1. interstitial Si near the interface of HfO2/SiO2 on Si(001), 1.7 Å into the amorphous SiO2 from interface 2, the first interface of SiO2 with HfO2, bonded to 2 O at charge +2, bonded to 3 O + 1 Si at charge 0: HSE06 (remark: one site in one model; shallow levels aren't counted; includes a wider rearrangement of the stack) Fermi-level-independent charge state within the band gap of Si 2 e
2. orthorhombic Pmc2₁ MgZnO2 with Sn at 2.6×10²¹ cm⁻³ on 12.5% of Zn sites, neutral dopants arranged periodically in an ordered alloy, fixed undoped r2SCAN cell, without spin-orbit interaction: r2SCAN (remark: not checked against measurements; the host is distorted throughout the cell) conduction electron group velocity as a fraction of the undoped band's at the filling level for one electron per dopant atom, corrected for folding by the dopant superlattice 0.77, spectral weight of the unfolded conduction band at the level corresponding to one electron per dopant 74 %, tin admixture in the conduction band at the level reached if each dopant gave one electron 10 %, host CB weight on the substitution site before doping (at E_F for one electron per dopant) 3.9 %
3. Zn at the Rh(111)/TiN(001) coincidence interface, most stable solute position, Γ = 1/1.00 atoms/nm², 16:11 interface supercell, twisted by 4.3°, TiN lattice strained 2.4% and -0.8%: r2SCAN (remark: an idealized interface, with no sites tried inside the TiN) nearest Rh neighbor distance of the Zn solute 2.62 Å, QTAIM charge of the Zn solute 0.52 e, Voronoi volume of the Zn solute 13.6 Å^3
4. [Ti(C3H2O4)(H2O)4]⁺(aq), octahedral, doublet, ligand bound by 2 carboxyl O; ligand, in any protonation state: malonate: B3LYP-D4/C-PCM with no outer waters length of the O–H bond to the most positive H atom 0.972 Å, E_ZPE 399.1 kJ/mol, number of atoms coordinated to Ti 6
5. diamond-cubic Ge (Fd-3m), In on Ge's site next to N on Ge's site, at the measured lattice, charge -1, spin 1/2, about C3v symmetry, nucleus: Ge with 1 N at 2.06 Å and 3 Ge at 2.49 to 2.51 Å, with the most spin, mean of 3 alike: DD-PBE0 on HSE06 geometries (remark: the cell is far too small for this state; sensitive to the k-mesh) ∫(ρ↑ − ρ↓) dV over the atom's Voronoi cell 0.061 electrons
6. amorphous HfO2 with 6.7 OH per nm², surface O atom (bonded to 3 Hf; 3.9 Å below the adsorbate-free surface's top heavy atom) beside intact adsorbed Ta(NMe2)5, coverage 0.84 per nm²: r2SCAN+rVV10 (remark: one small patch, and a learned potential made the glass; a bond of the surface opens) minimum bond distance r_min(O–Hf) 1.98 Å, largest bonded O–Hf distance 2.17 Å
7. amorphous phase of MgSiO3, one N2 molecule, at one cell's bottleneck, in a ring of 2 Mg, 4 Si and 6 O atoms, centred 1.88 Å from the nearest atom of the undisturbed glass, closest contact N to O 2.25 Å: r2SCAN+rVV10 (remark: a learned potential made the glass; a lower path may be missing) hop length 2.7 Å, net displacement of the most displaced host atom in the barrier-crossing event 0.6 Å, diffusion barrier of that individual hop from its less stable site, with coarser settings 0.19 eV, energy barrier for that single jump from its lower-energy side at coarser settings 1.65 eV
8. Ga diffusion along the Σ7 (21-30)[0001] symmetric tilt grain boundary in hcp Ru: r2SCAN (remark: this method missed its lab check; may depend on the cell's width) sum of migration energy along [0001] and any defect formation energy 2.39 eV, change in diffusion activation energy from bulk to boundary (direction of lowest activation energy) -2.27 eV, E_a,gb(min) − E_a,bulk + ΔE_seg -3.15 eV
9. reaction Mo((CH3)3CN)2Cl2* + Al* → Mo((CH3)3CN)2Cl* + AlCl* on Mo(110) precovered with 14.3 Al per nm², slab cell with a surface area of 1.75 nm²: harmonic transition-state theory on r2SCAN+rVV10//rev-vdW-DF2 (remark: the same calculation in rev-vdW-DF2 missed its lab check on clean surfaces' barriers; an adsorbed state may be short-lived; it may split as it lands; may be too fast, as any rise to the separated fragments isn't counted) log₁₀(k_1/s⁻¹), forward step, per site with θ = 1 for each adsorbed reactant, T = 200 °C 6.9, log₁₀(k_1/s⁻¹), forward step, per site with θ = 1 for each adsorbed reactant, T = 300 °C 8.0, log₁₀(k_1/s⁻¹), forward step, per site with θ = 1 for each adsorbed reactant, T = 400 °C 8.8
10. shorted thin-film capacitor of wurtzite-structured Ga0.67Sc0.33N(0001) with N-terminated VN(111) as top and bottom electrodes, idealized single-domain stack with sharp interfaces, film of 8 cation planes with minority cations ordered in zigzag chains, its in-plane lattice imposed on VN (NaCl prototype): spin-polarized r2SCAN+rVV10 on geometries relaxed without spin (remark: the same calculation in HSE06 missed its lab check; an electrode reconstructed) Φ_n (P pointing away from the interface) 2.66 eV, Schottky barrier for electrons Φ_Bn (P toward the contact) 2.32 eV, hole Schottky barrier height with polarization pointing away from the interface 0.79 eV, depth of the valence-band maximum below the electrode Fermi level (P toward the interface) 1.13 eV
11. (111)-oriented silicon with hydrogen surface termination outside the reaction site, gain peak (mostly the symmetric Si-H stretch of SiH2 bonded to Cl and Si) in the infrared difference spectrum (after less before, reacting groups only, field normal to the surface, 20 cm-1 line width) of the step SiH2Cl2(g) → SiH2Cl* + Cl* (at two neighbouring top atoms (bare Si and bare Si)), 1.2 nm² per periodic cell: r2SCAN+rVV10 (remark: not checked against measurements; the product may have lower forms) ΔI_IR gained per cell (equal-height single line) 5.3 km/mol
12. HF-mediated Si–N bond cleavage in the Si(NH2)3-NH2 cluster model of SiN_x in water, 6 additional explicit waters, etchant concentration 1 mol/L, associative mechanism, alternative to the lowest-energy path located: LC-ωPBE-D3(BJ)/SMD//B3LYP-D4 (remark: this method missed its lab check; ωB97M-V's Si-N barriers are far below those from measured etch rates) maximum Gibbs energy rise from the reactants or any minimum to a later transition state at 25 °C 28.7 kJ/mol